First-principles data

ordered Si0.5Ge2.5N4 [Pm], neutral N monovacancy (site 2 of 8), relative to the pure elements, supercell of 28 atoms by SevenNet-l3i5+D3(BJ) (machine-learned potential) => formation enthalpy 1.91 eV
Mo2N [R-3m] by RPBE => density of electronic states g(E) within roughly 0.2 eV on either side of the Fermi level 0.564 states/eV per atom, average Fermi velocity 4.096 10⁵ m/s
ordered In0.5Al0.5Sb [P-4m2], neutral In antisite on the Al site, 32-site supercell by PBEsol => theoretical largest energy gap near the Fermi level 0.450 eV, theoretical HOMO-LUMO energy gap ΔEHL 0.450 eV
SnSi2O6 [C2] by SevenNet-0 (machine-learned potential) => volume 15.0 Å^3/atom
InGaPSb [Pm] by PBE+D3(BJ) => theoretical HOMO-LUMO energy gap ΔEHL 0.000 eV
GeSi2O6 [C2], neutral Ge vacancy, 36-atom cell, from the pure elements by PBE+D3 (remark: doubtful: it includes the strain energy of another functional's geometry) => formation enthalpy 12.45 eV
BiSb3Se2Te4 [Cm], I atom occupying a Te lattice site (site 1 of 4), 1 in every 12 substituted by PBE+D3(BJ) (remark: doubtful) => energy of substitution -0.16 eV
ordered CdSe0.5Te0.5 [R3m] by PBEsol => lattice parameter a 4.453 angstrom, cell length c 21.82 angstrom
NaAlGe [P4/nmm], (100) surface, 6.2 Å film by PBEsol => mean nearest-neighbour (NN) spacing 2.734 angstrom, slab thickness between the outermost nuclei 4.513 angstrom, min. internuclear distance 2.484 angstrom
TiNbCo3Al3 [R-3m], Ni substituting for Co, 1 in 12 by vdW-DF-C09 => density of electronic states g(E) within roughly 0.4 eV on either side of the Fermi level 0.733 states/eV per atom, spin polarisation in the vicinity of the Fermi level -0.03 %, maximum site-projected spin moment 0.033 μ_B
WTi [Cmmm] by EAM (force field) => volume 16.8 Å^3/atom
anatase-type ZrO2 [I41/amd] by HSE06@PBE => theoretical band gap 5.83 eV; vs expt.: ZrO2 (phase not stated): band gap 5.8 eV